{"compound": "t-Hf0.5Zr0.5O2 (100) slab in vacuum (P42/nmc, 8 cation layers)", "system": "indexed with a = 3.6 Å, b = 3.6 Å, c = 5.2 Å, alternating Hf/Zr planes, (2×1) surface cell, unpassivated", "method": "r²SCAN+rVV10", "remark": "not checked against measurements; it may have no barrier to the lower form; only metastable", "surface stress along the cell's 10.36 Å edge (positive if tensile) [N/m]": 0.45, "surface stress perpendicular to the cell's 10.36 Å edge (positive if tensile) [N/m]": 7.82, "magnitude of the shear surface stress along the cell's 10.36 Å edge [N/m]": 0.20}